compound & space group & functional & remark & mixing enthalpy with respect to R3m GeSi$_{2}$N$_{4}$ and R3m GeSn$_{2}$N$_{4}$ [meV atom⁻¹] \\
\hline
GeN$_{4}$SiSn & Cm, No. 8 & r2SCAN+rVV10 & doubtful: it includes the strain energy of another functional's geometry & 69.02 \\